When Al on Si's site next to Al on Si's site in 4H-SiC (space group P63mc) (on the quasi-cubic site of Si and the quasi-cubic site of Si, net spin 2 μB at charge 0 and 1 μB at charge -1, in a metastable form at charge -1) is calculated with HSE06 hybrid DFT (remark: the spin is unsure), the ΔQ (0/-1) is 0.34 amu^½ Å and the maximum displacement of any atom between the q = 0 and q = -1 geometries is 0.03 angstrom.

When a C atom occupying a Si lattice site adjacent to a C atom occupying a Si lattice site in β-Si3N4 (net spin 0 μB at charge 0 and 1 μB at charge -1, in a metastable form at charge -1) is calculated with HISS (remark: one charge is never the lowest (negative U); the pair isn't bound at some charges), the ΔQ (0/-1) is 0.94 amu^½ Å and the maximum displacement of any atom between the q = 0 and q = -1 geometries is 0.15 angstrom.

We ran HISS on a Hg atom occupying an Al lattice site in α-Al2O3 (space group R-3c) (net spin 2 μB at charge +1 and 1 μB at charge 0) and found that its ΔQ (+1/0) is 2.08 amu^½ Å and its maximum displacement of any atom between the q = +1 and q = 0 geometries is 0.13 angstrom.

When a substitutional S dopant adjacent to a substitutional C dopant in diamond cubic Si (net spin 1 μB at charge +1 and 0 μB at charge 0) is calculated with r2SCAN meta-GGA, the ΔQ (+1/0) is 0.72 amu^½ Å and the maximum displacement of any atom between the q = +1 and q = 0 geometries is 0.05 angstrom.

When an O vacancy adjacent to a Mg atom occupying a Hf lattice site in monoclinic HfO2 (space group P21/c) (on the O site with 3 Hf neighbours at a mean 2.08 Å, net spin 1 μB at charge -1 and 0 μB at charge -2, in a metastable form at charge -2) is calculated with HSE06 hybrid DFT, the ΔQ (-1/-2) is 2.88 amu^½ Å and the maximum displacement of any atom between the q = -1 and q = -2 geometries is 0.18 angstrom.

We ran DD-r2SCAN on a N atom occupying an O lattice site in A-La2O3 (net spin 1 μB at charge +4 and 2 μB at charge +3, in a metastable form at charge +4) (remark: may be a broken-symmetry spin state; one charge is never the lowest (negative U)) and found that its ΔQ (+4/+3) is 3.61 amu^½ Å and its maximum displacement of any atom between the q = +4 and q = +3 geometries is 0.11 angstrom.

We ran HSE06 hybrid DFT on a substitutional Cl dopant in C (space group Fd-3m) (net spin 3 μB at charge 0 and 2 μB at charge -1) (remark: the spin is unsure) and found that its ΔQ (0/-1) is 1.08 amu^½ Å and its maximum displacement of any atom between the q = 0 and q = -1 geometries is 0.13 angstrom.

When a Ga vacancy adjacent to a Sn atom occupying a Ga lattice site in InGaZnO4 (space group P2/m) (with its cations ordered, net spin 1 μB at charge -1 and 0 μB at charge -2) is calculated with HSE06 hybrid DFT (remark: one charge is never the lowest (negative U)), the ΔQ (-1/-2) is 3.20 amu^½ Å and the maximum displacement of any atom between the q = -1 and q = -2 geometries is 0.20 angstrom.

When a Zr atom occupying a Si lattice site adjacent to an Al atom occupying a Si lattice site in low quartz (SiO2) (net spin 2 μB at charge +1 and 1 μB at charge 0, in a metastable form at charge 0) is calculated with r2SCAN meta-GGA (remark: it has rearranged away from the named sites; the same atoms are lower as another defect; one charge would lose its carrier to a band), the ΔQ (+1/0) is 14.59 amu^½ Å and the maximum displacement of any atom between the q = +1 and q = 0 geometries is 1.35 angstrom.